First-principles data

PtGaSi (space group No. 129), (100) face, 10.3 Å film by r²SCAN → average nearest-neighbor distance 2.471 Å, slab thickness between the outermost nuclei 8.256 Å, closest atom–atom distance 2.374 Å
NaAg₄Cl₅ (space group No. 139), (100) face, 5.8 Å film by PBEsol (remark: doubtful: the cells may differ in a second way, such as a distortion that only some of them made, so their differences needn't come from the stated change) → CBM depth below vacuum 4.2 eV
In₇P₃AsSb₃ (space group No. 8), neutral phosphorus-on-indium antisite (site 6 of 7), 42-atom cell by HSE12 → calculated maximum gap around the Fermi energy 0.239 eV, calculated E_LUMO − E_HOMO 0.239 eV
Sr₂Ag₃ZnAl₄ (space group No. 115), lead on the aluminum site (site 1 of 3), 6.25% Pb by HSE06 → density of states N(E) averaged over approximately EF ± 0.4 eV 0.402 states/eV per atom